Simulation summary

Formula, Space group, Case, Functional, Remark, Result
amorphous In-Zn oxide (In:Zn = 1:3), -, "Zn atom (bonded to 4 O at 1.93 to 2.02 Å), defect-free, quenched sample 6", LAK on r2SCAN geometries, such values missed their lab check; a learned potential made the glass, C_Q(⁶⁷Zn) 13.3 MHz
orthorhombic HfO2, Pca21, "interstitial H atom neighboring a Sr-on-Hf substitution, charge-state-specific ground-state geometry", r²SCAN, not checked against measurements, "lowest principal value of the elastic dipole tensor for q = -1, EF = E_VBM (positive = expansive) 15.5 eV; elastic dipole tensor, middle principal component, q = -1, EF at VBM, positive if the defect expands the lattice 21.8 eV; highest principal component of the elastic dipole tensor, P_max (charge state -1, Fermi level at the valence band maximum, positive for expansion of the host) 26.2 eV"
amorphous In-Ga-Zn oxide (In:Ga:Zn = 2:3:1), -, "Ga atom (bonded to 4 O; 3.22 Å from the defect) at interstitial H (charge +1; as a hydroxyl; nearest metals Ga at 2.5 Å, In at 2.6 Å, In at 2.8 Å, In at 2.8 Å and In at 3.1 Å)", r²SCAN, such values missed their lab check; a learned potential made the glass, C_Q (e²qQ/h) of ⁷¹Ga 14.9 MHz; asymmetry parameter of the nuclear quadrupole interaction 0.76
"Si0.5Ge0.5(100)-(2×1), with one H on each dimer atom", -, "Al atom (in C6H18AlN3; bonded to 3 N, and to Ge of the surface) of reacted Al(NMe2)3 (inserted into a surface Ge-Si bond), coverage 0.82 per nm²", r2SCAN on r2SCAN+rVV10 geometries, one random arrangement of the alloy; other products may be lower, "Bader effective charge of aluminum in the ground state 2.31 e; Bader charge on core-ionised Al, counting the hole's positive charge 2.07 e; Bader electrons gained by the adsorbate upon core-hole creation (overestimates the charge transfer) 0.81"
missing arsenic atom near the interface of Al0.25Ga0.75As coherently grown on GaAs(001), -, "d_int = 7.8 Å in Al0.25Ga0.75As (interface #2), 1NN shell: 1 Al, 3 Ga", HSE, one site in one model; this method missed its lab check, "trap energy ET − EV for the +1/-1 transition, with respect to the GaAs valence band 0.64 eV; E_CBM(GaAs) − ε(+1/-1) 0.60 eV; trap energy ET − EV for the +1/-1 transition, with respect to the Al0.25Ga0.75As valence band 0.78 eV; E_CBM(Al0.25Ga0.75As) − ε(+1/-1) 0.79 eV"
α-cristobalite SiO2(101) surface with 4.9 single silanol groups per nm², -, "those unreacted O-H bonds that were held in place (4 per cell) around the step Ru(chd)(CO)3 → Ru(chd)(CO)2* + CO (chd = 1,3-cyclohexadiene), 1.6 nm² surface cell", finite-field PBEsol, not checked against measurements; the product may have lower forms; each bond is taken as a local mode, "total infrared stretching intensity after the reaction step, polarised perpendicular to the surface 26 km/mol"
monoclinic ZrO2, -, "Au-on-Zr substitution, total spin moment of 0 μB in the -1 charge state and 1 μB in the -2 charge state", HISS, the host also self-traps holes; such values missed their lab check, 0 K emission peak width (FWHM) for capture of a VBM hole by the -2 charge state 0.61 eV
interstitial indium near the interface between amorphous SiO2 and amorphous InGaZnO4 in model 2, -, "2.3 Å into the amorphous InGaZnO4 from interface 1, bonded to 4 O at charge +3", HSE, one site in one model; the defect moves or rebonds away from this site, "M_tot (spin) for charge state +3 0.00 μ_B; shortest bond distance from the In atom, to a neighbouring O, charge state +3 2.071 Å; intrinsic atomic orbital (IAO) partial charge of In in charge state +3 1.25 e"
α-Al2O3, R-3c, "La on Al's site next to Si on Al's site, charge 0, spin 1/2, about C1 symmetry, nucleus: La with 9 O at 2.09 to 2.97 Å, part of the defect, 2.94 Å from the atom with the most spin", PBEsol on HSE06 geometries, this charge is never the stable one; the isotropic part lacks core polarization, ¹³⁹La isotropic hyperfine coupling constant 58.2 MHz; lanthanum-139 axial hyperfine parameter b (with A∥ = a + 2b) 4.75 MHz
amorphous Si52N56H16 (a model of Si-rich SiN:H at 13 at.% H concentration), -, "reaction Si-N + HCl → Si-Cl + H-N of one molecule with one Si-N bond, one site selected for a low TS, d(Si–N) = 1.76 Å, neighbors: 3 N + 1 Si (attacked Si), 3 Si (leaving N), ∠Si–N–Si = 106°, 117° from this bond", r2SCAN on r2SCAN+rVV10 geometries, the same calculation in r2SCAN+rVV10 missed its lab check on reaction energies; the glass is a bond-switching model; the attacked bond doesn't fully break, ΔEr with respect to the isolated gas molecule and the empty glass host (exothermic if < 0) -0.05 eV
amorphous InGaZnO_x (In/Ga/Zn molar ratio 3/2/1), -, O vacancy holding one H (charge +1), r²SCAN, "not checked against measurements; a learned potential made the glass; without the cell's charged background, about 0.2 eV higher per unit of positive charge; with the core hole its sign may differ; some sites include a lasting rearrangement of the glass", "initial-state O 1s binding energy shift (averaged over O atoms within 4 Å of the defect, relative to the same atoms in the defect-free structure, mean of 25 sites) 0.11 eV; initial-state O 1s core-level shift (CLS) in binding energy, averaged over O within a 4 Å radius of the defect versus the same atoms in the pristine host, lowest among 25 defect sites -0.08 eV; initial-state O 1s core-electron binding energy shift (ΔCEBE) from the same atoms in the defect-free host, averaged over O within 4 Å of the defect, maximum of 25 sites sampled 0.35 eV"
"amorphous Si44O66 (SiOₓ, x = 1.5)", -, "reaction Si-O + H2 → Si-H + H-O of one molecule with one Si-O bond, lowest located in a site search for this bond type", r2SCAN+rVV10, this method missed its lab check on reaction energies; the glass is a bond-switching model, ΔEr with respect to the isolated gas molecule and the empty glass host (exothermic if < 0) 0.60 eV
reaction Ru(chd)(CO)2* → Ru(chd)(CO)* + CO* on Al/Ru-terminated RuAl(110), -, "chd: 1,3-cyclohexadiene", r2SCAN+rVV10//rev-vdW-DF2, the same calculation in rev-vdW-DF2 missed its lab check; no saddle was found on the path; the slab's lower magnetic state isn't used, "barrier along the proposed path, relative to the adsorbed reactant 0.11 eV"
sublimation 1/2 Hf2(C8H14NO2)2(OiPr)6(s) → HfC17H35NO5(g) (C8H14NO2 has SMILES COCCN=C(C)C=C(C)[O-]), -, "hypothetical molecular crystal isostructural with the Zr analogue, space group P-1, 1 f.u. per primitive cell", rev-vdW-DF2, this method missed its lab check on differences between like compounds; this functional's sublimation energies depend on the pseudopotentials, vibrationless sublimation energy Δ_subE at 0 K 173.1 kJ/mol; ΔH_subl at T = 298 K 167.5 kJ/mol
single adsorbed nickel atom on (0001)-oriented ruthenium strained 3% in biaxial tension, -, -, r2SCAN+rVV10, this method missed its lab check on metal adatoms, atomic adsorption energy with respect to the isolated atom (negative means binding) -4.238 eV
bare 4H-polytype SiC(11-20), -, "C atom (in C2H6ClSi; bonded to 3 H and Si; one of 2 alike) of reacted SiMe3Cl (split into C2H6ClSi (on C and Si) and CH3 (on Si)), surface coverage 0.93 nm⁻²", r2SCAN ΔSCF on r2SCAN+rVV10 geometries, "its lab check passed, but had no case like this; other products may be lower", "EB(C 1s) (adsorbate-free surface E_vac = 0, calibrated to one experimental line) 289.96 eV; ΔEB(C 1s) relative to the substrate line 2.15 eV; ΔBE_initial(C 1s) vs. substrate peak 0.61 eV; final-state (screening) contribution to the C 1s binding energy shift from the substrate line 1.54 eV"
"initially bare Rh(111), after adsorbing 8.0 O per nm²", -, 0.75 nm² cell, r2SCAN+rVV10, r2SCAN+rVV10's magnetism here may be an artefact, number of back bonds broken in the simulation cell 0
SiH2CH3 adsorbed on a NiSi(111) surface terminated by nickel and silicon and already carrying 1.9 cyclopentadienyl ligands per square nanometer, -, supercell area of 1.54 nm², optB88-vdW//rev-vdW-DF2, the same calculation in rev-vdW-DF2 missed its lab check on clean surfaces, "reaction energy to form it from the gases CH4, SiH4 and H2 -0.84 eV"
ZnO, -, "Ga-on-Zn substitution neighboring an Ag-on-Zn substitution, charge-state-specific ground-state geometry", r²SCAN, not checked against measurements, "relaxation volume at charge +1, Fermi level at the top of the valence band 7.7 Å³; relaxation volume for q = +1, EF at the CBM 9.3 Å³; ∂E^f/∂ε_biax, (001) plane, tensile ε > 0, q = +1, EF = VBM -127 meV/%; strain derivative of the defect formation energy for uniaxial stress along [100] (tensile strain positive), charge state +1, EF at the VBM, minimum over defect orientations -58 meV/%; max. dE_f/dε over orientations (uniaxial stress ∥ [100], tensile ε > 0, q = +1, EF = E_VBM) -17 meV/%"
the reaction Si2Cl6* → 2 SiCl3* on Si-terminated Mo3Si(110) precovered with 8.9 Si per nm², -, 1.35 nm² cell, rev-vdW-DF2, "this method missed its lab check on clean surfaces' barriers; the path may rise further; only an estimate, as no saddle converged", energy barrier for the surface reaction from the adsorbed initial state 0.73 eV; saddle-point energy with respect to the gaseous reactant 0.12 eV
"the aqueous cleavage of the Si-Si bond of Si(OH)-Si at a corner of a ten-atom cage cut from silicon and capped with H, as on a (111) face (a cluster model of silicon) by OH⁻", -, "3 further explicit waters, etchant at 1 mol/L, associative path", r2SCAN-D4/SMD//B3LYP-D4, this method missed its lab check, "reactant-complex free energy at 25 °C, referenced to the free reactants -23.8 kJ/mol; Gibbs free energy difference ΔG at 25 °C of transition state 1 (Si-O formation accompanied by H transfer) with respect to the sum of the isolated reactants 38.9 kJ/mol; G_rel of the intermediate (adduct, 25 °C, separated reactants as reference) 10.8 kJ/mol; G(TS2) − G(separated reactants) for Si–Si cleavage with H transfer at 25 °C 19.7 kJ/mol; Gibbs energy ΔG of the post-reactive complex relative to the reactants at infinite separation (25 °C) -76.0 kJ/mol"
intermediate in the aqueous cleavage of the Ge-Ge bond of GeH2(GeH3)-GeH3 (a cluster model of germanium) by OH⁻, -, "2 further explicit waters, etchant at 1 mol/L, direct path with no adduct; at this point: with the bond broken and a new group on the center", ωB97M-V/SMD//B3LYP-D4, -, charge of the central Ge in Knizia's intrinsic atomic orbital scheme 0.68 e; IAO charge q(Ge) of the leaving atom -0.41 e; Wiberg bond order of the new Ge–O bond 0.72
Si, -, "substitutional C dopant neighboring a substitutional Bi dopant, charge-state-specific ground-state geometry", HSE, -, "change in defect formation energy at -1.5% volumetric strain under hydrostatic deformation, charge state 0 -63 meV; change in defect formation energy at +1.5% volumetric strain under hydrostatic deformation, charge state 0 58 meV; formation energy shift for q = 0 under -2% in-plane biaxial strain on (001), energetically preferred orientation -130 meV; formation energy shift for q = 0 under +2% in-plane biaxial strain on (001), energetically preferred orientation 75 meV; E_form(ε = -1%) − E_form(ε = 0), uniaxial σ ∥ [110], q = 0, lowest-energy orientation -67 meV; E_form(ε = +1%) − E_form(ε = 0), uniaxial σ ∥ [110], q = 0, lowest-energy orientation -23 meV"
hexagonal La2O3, -, "interstitial H atom neighboring a Sr-on-La substitution, charge -1, spin 1/2, about Cs symmetry, nucleus: La with 7 O at 2.35 to 2.74 Å, 4.84 Å from the atom with the most spin, mean of 2 alike", PBEsol on HSE06 geometries, this charge is never the stable one, N↑ − N↓ in the atom's Voronoi cell 0.005 electrons
wurtzite GaN, P63mc, "Re on Ga's site, charge +2, spin 1, about C3v symmetry, nucleus: N with 1 Re at 1.92 Å and 3 Ga at 2.02 to 2.04 Å, 1.92 Å from the atom with the most spin, mean of 3 alike", HSE, -, nitrogen-14 hyperfine interaction tensor eigenvalue closest to zero 0.45 MHz; nitrogen-14 hyperfine interaction tensor eigenvalue with the middle absolute value -0.86 MHz; A(¹⁴N) principal value (largest in magnitude) -4.28 MHz; core contribution to A_iso(¹⁴N) -1.28 MHz
monoclinic InGaZnO4, P2/m, "interstitial F atom neighboring an Al-on-Ga substitution, no cation disorder, net spin moment per supercell 1 μB in charge state 0 and 0 μB in charge state -1", HSE, "the carrier changes its orbital on the way; from an extrapolated curve; such barriers missed their lab check, and real ones can be far lower", "height of the crossing point above the initial-state minimum in the configuration coordinate diagram, hole capture at q = -1 0.00 eV"
AlN, -, "Re-on-Al substitution, spin state with total moment 5 μB for defect charge -1 and 4 μB for defect charge -2, metastable form of the defect at charge -2", DD-r2SCAN, -, "mass-weighted displacement ΔQ between charge states -1 and -2 4.08 amu^½ Å; largest atom displacement on changing charge state, -1/-2 0.27 Å"
β-Si3N4(0001) with 6.0 NH2 and 6.0 NH per nm², -, "band of the Si-N stretch of NH2 bonded to Si (2 modes per cell) at the reacting site before the step N-H* + SiMe2(NMe2)2 → N-SiMe(NMe2)2* + CH4, 1.5 nm² cell", rev-vdW-DF2, -, average length of the bonds undergoing the stretching vibration 1.741 Å
amorphous gallium-zinc oxide (5:1 Ga:Zn), -, "Ga atom (bonded to 5 O; 3.77 Å from the defect) at an O vacancy holding two H (charge 0; as two H on metals; the missing O was bonded to 3 Ga; nearest metals Ga at 1.8 Å, Ga at 2.1 Å, Ga at 2.2 Å, Ga at 3.1 Å and Zn at 3.4 Å)", HSE06 on r2SCAN geometries, such values missed their lab check; a learned potential made the glass, C_Q (e²qQ/h) of ⁷¹Ga -21.6 MHz
formation of SiBr* and Cl* from adsorbed SiBrCl on (010)-oriented ScSi with Sc/Si surface termination (Miller indices for c < a < b), -, -, rev-vdW-DF2, "the barrier may be far too high, as the path may not begin at the reactant's lowest pose; the saddle is mainly another motion than the bond's breaking", "stretched Cl-Si bond length in the TS geometry (bond breaking) 2.20 Å; magnitude of the imaginary frequency at the transition state in the rigid-slab approximation 48 cm⁻¹; q_ads(TS), net Bader charge -1.26 e; zero-point vibrational energy correction to the forward reaction barrier 0.00 eV"
bixbyite In2O3, Ia-3, "Sn-on-In substitution neighboring a C-on-O substitution, charge-state-specific ground-state geometry", r²SCAN, the pair may not be bound; not checked against measurements, "relaxation volume at charge +2, Fermi level at the top of the valence band 5.4 Å³; relaxation volume for q = +2, EF at the CBM 16.2 Å³"
amorphous GeSe2, -, "reaction Ge-Se + H2S → Ge-SH + H-Se of one molecule with one Ge-Se bond, at one 2.36 Å bond picked as typical, with the attacked Ge bonded to 4 Se, and the leaving Se to 2 Ge at an angle of 102° to the bond", transition-state theory on r2SCAN+rVV10, not checked against measurements; a learned potential made the glass; may be several orders of magnitude too high; no tunnelling or back reaction, "log10 rate coefficient (s⁻¹, molecule already at the bond, 25 °C) 3.7; log10(r/s⁻¹) for the per-bond rate r at 25 °C and an equilibrium gas pressure of 1 bar -12.6"